First-principles data

Within r2SCAN, BaAg$_5$ in P6/mmm (remark: not checked against measurements) is found to have a Ba-s fraction of the projected DOS at the Fermi energy of 5 %, a Ba-p fraction of the projected DOS at the Fermi energy of 1 %, a Ba d-orbital share of the PDOS at E$_F$ of 15 %, an Ag-s fraction of the projected DOS at the Fermi energy of 46 %, an Ag-p fraction of the projected DOS at the Fermi energy of 21 % and an Ag d-orbital share of the PDOS at E$_F$ of 11 %.
Within r2SCAN, ZrNi$_2$Si$_2$ in I4/mmm (remark: not checked against measurements) is found to have a Ni-p fraction of the projected DOS at the Fermi energy of 2 % and a Ni d-orbital share of the PDOS at E$_F$ of 47 %.
Within r2SCAN, CaPt$_2$Ge$_2$ in P4/nmm (remark: not checked against measurements; the lattice has imaginary phonons at 295 K in one or more functionals) is found to have a Ca-s fraction of the projected DOS at the Fermi energy of 1 %, a Ca-p fraction of the projected DOS at the Fermi energy of 1 %, a Ca d-orbital share of the PDOS at E$_F$ of 7 %, a Pt-s fraction of the projected DOS at the Fermi energy of 4 %, a Pt-p fraction of the projected DOS at the Fermi energy of 5 % and a Pt d-orbital share of the PDOS at E$_F$ of 34 %.
MgAu$_2$Ga in P6$_3$/mmc was studied in r2SCAN (remark: not checked against measurements), where its Ga-p fraction of the projected DOS at the Fermi energy equals 46 %.
Within r2SCAN, Pd$_5$ZnP in P4/mmm (remark: not checked against measurements) is found to have a Pd-s fraction of the projected DOS at the Fermi energy of 12 %, a Pd-p fraction of the projected DOS at the Fermi energy of 7 %, a Pd d-orbital share of the PDOS at E$_F$ of 54 %, a Zn-s fraction of the projected DOS at the Fermi energy of 7 %, a Zn-p fraction of the projected DOS at the Fermi energy of 1 % and a Zn d-orbital share of the PDOS at E$_F$ of 1 %.
Li2RhAl in F-43m was studied in r2SCAN (remark: not checked against measurements), where its Al-p fraction of the projected DOS at the Fermi energy equals 41 %.
Within r2SCAN, YNi4Si in Cmmm (with the a axis shorter than b) (remark: not checked against measurements) is found to have an Y-s fraction of the projected DOS at the Fermi energy of 2 %, an Y-p fraction of the projected DOS at the Fermi energy of 1 %, an Y d-orbital share of the PDOS at E$_F$ of 12 %, a Ni-s fraction of the projected DOS at the Fermi energy of 7 %, a Ni-p fraction of the projected DOS at the Fermi energy of 5 % and a Ni d-orbital share of the PDOS at E$_F$ of 61 %.
L12 ScPd$_3$ was studied in r2SCAN (remark: not checked against measurements), where its Sc-s fraction of the projected DOS at the Fermi energy equals 10 %, its Sc d-orbital share of the PDOS at E$_F$ equals 15 %, its Pd-s fraction of the projected DOS at the Fermi energy equals 7 %, its Pd-p fraction of the projected DOS at the Fermi energy equals 4 % and its Pd d-orbital share of the PDOS at E$_F$ equals 64 %.